Computed values

Crystal & Case & Method & Remark & Vertical luminescence energy for conduction-band electron capture, initial defect charge 0 [eV] & Vertical defect-to-conduction-band transition energy, initial charge -1 [eV] & Vertical emission energy for radiative hole capture at charge state -1 [eV] & Vertical photoionization energy for hole emission from charge state 0 [eV] \\
\hline
4H-silicon carbide & vanadium-on-Si substitution, on the quasi-cubic site of Si, net spin 1 μB at charge 0 and 2 μB at charge -1 & DFT-r2SCAN & such energies were too low in their lab check & 0.52 & 1.18 & 1.42 & 2.08 \\